MgY2Ag (P4/mmm) | PET-OMat-S (machine-learned potential) | Voigt–Reuss–Hill shear modulus: 24.65 GPa | E_VRH: 63.42 GPa | stiffness matrix element C11: 77.45 GPa | stiffness matrix element C12: 41.33 GPa | stiffness matrix element C13: 38.89 GPa | stiffness matrix element C33: 58.09 GPa
Mn2Fe3Al3 (Immm) | MACE-MPA-0 (machine-learned potential) | Voigt–Reuss–Hill shear modulus: 91.92 GPa | E_VRH: 227.0 GPa | Poisson's ratio ν_H in the Hill approximation: 0.235 | isotropic aggregate V_P: 6.444 km s⁻¹ | speed of sound (shear waves, polycrystal): 3.795 km s⁻¹ | Debye temperature from elastic constants: 552.2 K
Sr2ZnO3 (C2/c) | MACE-MPA-0 (machine-learned potential) | Voigt–Reuss–Hill shear modulus: 38.62 GPa | E_VRH: 98.44 GPa | Poisson's ratio ν_H in the Hill approximation: 0.274
Mo4Pd5Pt3 (C2) | EAM (force field) | Voigt–Reuss–Hill shear modulus: 30.02 GPa | E_VRH: 85.07 GPa | max. Γ phonon freq. (computed cell): 204.8 cm^-1 | enthalpy of mixing ΔH_mix from the Immm end members MoPt2 and MoPd2: 18.44 meV/atom | Poisson's ratio ν_H in the Hill approximation: 0.417 | isotropic aggregate V_P: 3.968 km s⁻¹
Ir2InGa (P4/mmm) | MACE-MPA-0 (machine-learned potential) | Voigt–Reuss–Hill shear modulus: 65.48 GPa | E_VRH: 177.8 GPa | stiffness matrix element C11: 338.2 GPa | stiffness matrix element C12: 118.8 GPa | stiffness matrix element C13: 177.8 GPa | stiffness matrix element C33: 255.8 GPa
In3Ga2N5 (R3m) | PBEsol | Voigt–Reuss–Hill shear modulus: 64.34 GPa | E_VRH: 168.8 GPa | stiffness matrix element C11: 248.1 GPa | stiffness matrix element C12: 100.1 GPa | stiffness matrix element C13: 87.69 GPa
Pd2Si (P-62m) | r2SCAN (remark: doubtful) | Voigt–Reuss–Hill shear modulus: 57.67 GPa | Poisson's ratio ν_H in the Hill approximation: 0.364 | isotropic aggregate V_P: 5.340 km s⁻¹ | speed of sound (shear waves, polycrystal): 2.470 km s⁻¹ | Debye temperature from elastic constants: 342.8 K; vs lab value: Debye temperature 337 K (calorimetric, low-temperature specific heat)
MgLu2TiO6 (R-3) | MACE-MPA-0 (machine-learned potential) | Voigt–Reuss–Hill shear modulus: 71.33 GPa | E_VRH: 180.0 GPa | stiffness matrix element C11: 273.6 GPa | stiffness matrix element C12: 119.7 GPa | stiffness matrix element C13: 53.47 GPa | stiffness matrix element C33: 179.3 GPa
Cs2PbZn2S4 (C2/m) | MACE-MPA-0 (machine-learned potential) | Voigt–Reuss–Hill shear modulus: 14.10 GPa | E_VRH: 35.72 GPa | Poisson's ratio ν_H in the Hill approximation: 0.267 | isotropic aggregate V_P: 3.091 km s⁻¹ | speed of sound (shear waves, polycrystal): 1.742 km s⁻¹ | Debye temperature from elastic constants: 187.6 K
Ti2MoGe2 (P4/mbm) | SevenNet-0 (machine-learned potential) | Voigt–Reuss–Hill shear modulus: 44.77 GPa | E_VRH: 122.2 GPa | stiffness matrix element C11: 230.0 GPa | stiffness matrix element C12: 160.3 GPa | stiffness matrix element C13: 115.3 GPa | stiffness matrix element C33: 161.0 GPa
PdAuSn6Sb2 (C2) | PET-MAD-S 1.6 (machine-learned potential) | Voigt–Reuss–Hill shear modulus: 10.29 GPa | E_VRH: 28.95 GPa | Poisson's ratio ν_H in the Hill approximation: 0.407 | isotropic aggregate V_P: 2.819 km s⁻¹ | speed of sound (shear waves, polycrystal): 1.115 km s⁻¹ | Debye temperature from elastic constants: 128.2 K
SrSiO3 (Pna21) | rigid-ion Morse (force field) | Voigt–Reuss–Hill shear modulus: 13.82 GPa | E_VRH: 37.51 GPa | Poisson's ratio ν_H in the Hill approximation: 0.357 | isotropic aggregate V_P: 4.534 km s⁻¹ | speed of sound (shear waves, polycrystal): 2.136 km s⁻¹ | Debye temperature from elastic constants: 273.4 K
Hf4TaSb4 (I4/m) | PET-MAD-S 1.6 (machine-learned potential) | Voigt–Reuss–Hill shear modulus: 30.50 GPa | E_VRH: 75.48 GPa | stiffness matrix element C11: 77.62 GPa | stiffness matrix element C12: 56.67 GPa | stiffness matrix element C13: 15.32 GPa | stiffness matrix element C33: 102.4 GPa
RuCo2Ni2RhAl6 (Pmm2) | MACE-MPA-0 (machine-learned potential) | Voigt–Reuss–Hill shear modulus: 96.86 GPa | E_VRH: 247.2 GPa | max. Γ phonon freq. (computed cell): 377.3 cm^-1 | enthalpy of mixing ΔH_mix from the Pmm2 end members RuCo2Ni3Al6 and RuCo2Rh3Al6: 0.953 meV/atom | Poisson's ratio ν_H in the Hill approximation: 0.276 | isotropic aggregate V_P: 6.843 km s⁻¹
MgCd2S2Se (Cm) | r2SCAN | Voigt–Reuss–Hill shear modulus: 17.55 GPa | E_VRH: 47.78 GPa | Poisson's ratio ν_H in the Hill approximation: 0.361 | isotropic aggregate V_P: 4.366 km s⁻¹ | speed of sound (shear waves, polycrystal): 2.033 km s⁻¹ | Debye temperature from elastic constants: 231.3 K
AgHg2BSe4 (I-4) | PBEsol | Voigt–Reuss–Hill shear modulus: 18.46 GPa | E_VRH: 50.49 GPa | stiffness matrix element C11: 80.49 GPa | stiffness matrix element C12: 55.27 GPa | stiffness matrix element C13: 55.66 GPa | stiffness matrix element C33: 78.37 GPa
Pt3NiAl4 (P4/mmm) | MACE-MPA-0 (machine-learned potential) (remark: doubtful: it relaxed to a cell whose proportions differ from the given one's by over 8%) | Voigt–Reuss–Hill shear modulus: 58.08 GPa | E_VRH: 159.0 GPa | stiffness matrix element C11: 257.4 GPa | stiffness matrix element C12: 156.2 GPa | stiffness matrix element C13: 183.2 GPa | stiffness matrix element C33: 258.9 GPa
CuSbSe (Pmn21) | PET-MAD-S 1.6 (machine-learned potential) | Voigt–Reuss–Hill shear modulus: 18.01 GPa | E_VRH: 49.64 GPa | Poisson's ratio ν_H in the Hill approximation: 0.378 | isotropic aggregate V_P: 3.667 km s⁻¹ | speed of sound (shear waves, polycrystal): 1.622 km s⁻¹ | Debye temperature from elastic constants: 196.4 K
K5RbAu2Br4 (C2) | HSE06 | Voigt–Reuss–Hill shear modulus: 6.78 GPa | E_VRH: 17.21 GPa | enthalpy of mixing ΔH_mix from the Immm end members Rb3AuBr2 and K3AuBr2: 1.795 meV/atom | Poisson's ratio ν_H in the Hill approximation: 0.269 | isotropic aggregate V_P: 2.466 km s⁻¹ | speed of sound (shear waves, polycrystal): 1.386 km s⁻¹
TaWGe (P-62m) | PET-MAD-S 1.6 (machine-learned potential) | Voigt–Reuss–Hill shear modulus: 102.8 GPa | E_VRH: 266.0 GPa | stiffness matrix element C11: 362.9 GPa | stiffness matrix element C12: 164.8 GPa | stiffness matrix element C13: 146.4 GPa | stiffness matrix element C33: 306.8 GPa
Si3Ge2C (Cmc21) | PBEsol | Voigt–Reuss–Hill shear modulus: 76.79 GPa | E_VRH: 187.7 GPa | enthalpy of mixing ΔH_mix from the P63mc end members SiC and SiGe: 143.3 meV/atom | Poisson's ratio ν_H in the Hill approximation: 0.222 | empirically predicted hardness H_V: 11.60 GPa | isotropic aggregate V_P: 7.350 km s⁻¹
Al3BP4 (Cm) | r2SCAN | Voigt–Reuss–Hill shear modulus: 63.10 GPa | E_VRH: 156.6 GPa | Poisson's ratio ν_H in the Hill approximation: 0.241 | empirically predicted hardness H_V: 9.528 GPa | isotropic aggregate V_P: 8.654 km s⁻¹ | speed of sound (shear waves, polycrystal): 5.054 km s⁻¹
CoRu5Ni6Cu3 (P31m) | PET-OMat-S (machine-learned potential) | Voigt–Reuss–Hill shear modulus: 97.10 GPa | E_VRH: 252.4 GPa | max. Γ phonon freq. (computed cell): 275.7 cm^-1 | enthalpy of mixing ΔH_mix from the P-3m1 end members Co2Ni2Cu and Ru2Ni2Cu: 10.77 meV/atom | Poisson's ratio ν_H in the Hill approximation: 0.300 | isotropic aggregate V_P: 5.798 km s⁻¹
TaAu2Cu (P4/mmm) | EAM (force field) (remark: doubtful: it relaxed to a cell whose proportions differ from the given one's by over 8%) | Voigt–Reuss–Hill shear modulus: 20.52 GPa | E_VRH: 58.31 GPa | stiffness matrix element C11: 123.7 GPa | stiffness matrix element C12: 120.1 GPa | stiffness matrix element C13: 137.2 GPa | stiffness matrix element C33: 175.5 GPa